Calculated properties

formula & symmetry & system & functional & remark & magnetization M [Bohr magnetons per atom] \\
\hline
NbCrS$_5$ & P2$_1$/m & 2D sheet, 1 layer & HSE06 & - & 0.4 \\
MnCoZn$_2$ & I4/mmm & (100) face, 5.5 Å film & r2SCAN & - & 1.3 \\
MnRhNiGa & F$\bar{4}$3m & (110) face, 6.2 Å film & r2SCAN+rVV10 & - & 1.2 \\
Cr3Al4 & I4/mmm & - & HSEsol & - & 0.3 \\
GdCd$_2$ & P6/mmm & - & HSE06 & - & 2.6 \\
PtNi2 & - & (010) film, about 11 Å thick & PBEsol & - & 0.6 \\
NiAgCu$_2$ & R3m & (11$\bar{2}$0) face, 6.6 Å film & vdW-DF-cx & - & 0.1 \\
RhNi$_3$Cu$_3$ & Cm & - & PBEsol & - & 0.3 \\
Fe$_2$Pt$_3$ & Fdd2 & - & LDA & - & 1.4 \\
VTe$_3$ & P2$_1$/m & 2D sheet, 2 layers & vdW-DF-C09 & - & 0.1 \\
ZrTi$_2$V$_2$N$_5$ & I4/mmm & (110) face, 6.4 Å film & r2SCAN+rVV10 & - & 0.3 \\
MnGa$_2$O$_4$ & C2/m & (110) face, 8.6 Å film & N12 & not the ground state & 0.7 \\
GdP5 & P21/m & - & PBEsol+SOC & - & 1.2 \\
tetragonal WCoSr$_2$O$_6$ (100) surface & - & 8.3 Å thick layer & PBEsol & not the ground state & 0.3 \\
NbMoTi$_2$O$_8$ & C222 & - & LAK & - & 0.2 \\
MoFe2Co2 & P-1 & - & SOGGA & - & 1.5 \\